DFT results

| Formula | Space group | Method | Result |
|---|---|---|---|
| Y3Ru2Ge4 | C2/m | r2SCAN | interband part of Im ε(ω) at a photon energy of 0.5 eV 37; interband part of Im ε(ω) at a photon energy of 0.75 eV 42; interband part of Im ε(ω) at a photon energy of 1 eV 33; interband part of Im ε(ω) at a photon energy of 1.25 eV 26; interband part of Im ε(ω) at a photon energy of 1.5 eV 19; interband part of Im ε(ω) at a photon energy of 2 eV 16 |
| Ca8Mg2Au | C2/m | r2SCAN | interband part of Im ε(ω) at a photon energy of 3 eV 3.1; interband part of Im ε(ω) at a photon energy of 5 eV 2.8 |